Computed values

BiInSe₃, isolated sheet, +0.75% equibiaxial in-plane strain by hybrid DFT (HSE06) (remark: doubtful) -> electron affinity χ 4.45 eV
GeS₄Sn, isolated sheet by DFT (PBE) -> electron affinity χ 5.44 eV
Pb3GeSSe2Te, sheet, +1.5% uniaxial strain along a shortest lattice vector, other dimensions held by DFT (PBE) (remark: doubtful) -> electron affinity χ 3.58 eV
BiScSeTe₂, isolated sheet by DFT (LDA) -> electron affinity χ 4.94 eV